Simulation summary

Task: estimate the DFT (r2SCAN) result for L12 MgAg3 (space group Pm-3m, #221).
Answer: λe-ph 0.20, proportion of the total e-ph coupling strength λ carried by the three lowest-lying branches 34 %, superconducting transition temperature 0.00 K, anisotropic Tc 0.00 K, renormalized Sommerfeld coefficient γ0(1 + λep) 3.1 mJ/(K² mol of formula units) and electronic density of states N(EF) for both spin directions 0.28 per eV per atom

Q: What does DFT (r2SCAN) give for half-Heusler MgAuSn (space group F-43m)?
A: The λe-ph is 0.31, the proportion of the total e-ph coupling strength λ carried by the three lowest-lying branches is 41 %, the superconducting transition temperature is 0.00 K, the anisotropic Tc is 0.00 K, the renormalized Sommerfeld coefficient γ0(1 + λep) is 3.1 mJ/(K² mol of formula units) and the electronic density of states N(EF) for both spin directions is 0.33 per eV per atom.

Q: What does DFT (r2SCAN) give for hexagonal Ba2PdCuP2 (space group P-6m2, #187)?
A: The λe-ph is 0.30, the proportion of the total e-ph coupling strength λ carried by the three lowest-lying branches is 18 %, the superconducting transition temperature is 0.00 K, the anisotropic Tc is 0.90 K, the renormalized Sommerfeld coefficient γ0(1 + λep) is 4.1 mJ/(K² mol of formula units) and the electronic density of states N(EF) for both spin directions is 0.22 per eV per atom.

Task: estimate the DFT (r2SCAN) result for HfGeTe (space group P4/nmm).
Answer: λe-ph 0.18, proportion of the total e-ph coupling strength λ carried by the three lowest-lying branches 14 %, superconducting transition temperature 0.00 K, anisotropic Tc 0.00 K, renormalized Sommerfeld coefficient γ0(1 + λep) 1.7 mJ/(K² mol of formula units) and electronic density of states N(EF) for both spin directions 0.20 per eV per atom